First-principles data

r2SCAN+D3(BJ) gives Al4TeSeS2 [P3m1, #156] (at 6 GPa) (remark: without LO-TO splitting) a highest zone-center phonon of 506 cm⁻¹. PET-OMat-S+D3(BJ) (machine-learned potential) gives In2TeSe [R3m] a shear modulus (Hill average) of 14.33 GPa, a Young's modulus (Hill average) of 36.25 GPa, an elastic constant C11 of 56.28 GPa, an elastic constant C12 of 20.32 GPa, an elastic constant C13 of 12.27 GPa and an elastic constant C33 of 36.57 GPa. PET-OMat-S (machine-learned potential) predicts that CoAgInSb [Pmn21] has a formation energy of 0.1 eV per atom. HSE06@PBE gives PbGeO$_2$ [Cm] a computed band gap of 2.3 eV. SevenNet-0 (machine-learned potential) gives SnGe$_2$Se$_3$ [Cm] (+1.6% (001) biaxial strain, out-of-plane dimension fixed) an energy relative to the unstrained cell of 3.078 meV/atom and a mean in-plane stress, positive in tension of 1.089 GPa. DFT (PBEsol) predicts that HfPtS$_2$Se$_2$ [P2/m] (remark: doubtful: it includes the strain energy of another functional's geometry) has a formation energy of -0.9 eV per atom. GFN1-xTB (tight binding) predicts that SnGe$_9$ [Imm2] (-3% (100) biaxial strain, out-of-plane dimension fixed) has a density of states within about 0.2 eV of the Fermi level of 0.053 states/eV per atom. DFT (r2SCAN) predicts that octalithium silicate [P6$_3$cm] has a computed band gap of 5.2 eV. r2SCAN+D3(BJ) predicts that Mo2 Re1 S8 V1 [Pmm2] (+2.4% biaxial strain in the (010) plane) has a volume of 18 Å³ per atom. SevenNet-l3i5 (machine-learned potential) predicts that TiNbN$_2$ [P$\bar{6}$m2] has an elastic constant C44 of 85.34 GPa, a Poisson's ratio (Hill average) of 0.314, a longitudinal speed of sound in a polycrystal of 8.146 km/s, a transverse speed of sound in a polycrystal of 4.246 km/s and an elastic Debye temperature of 647.7 K. r2SCAN0 gives LaTaO4 [Cmmm] a computed smallest direct gap of 5.270 eV. DFT (PBE) gives Hf$_3$VCN$_3$ [Amm2] ([010], [001] shear strain component = +1.5%) a mean distance to the nearest neighbour of 2.217 Å, a shortest distance from V to its first shell of neighbours of 2.134 Å and a longest distance from V to its first shell of neighbours of 2.302 Å.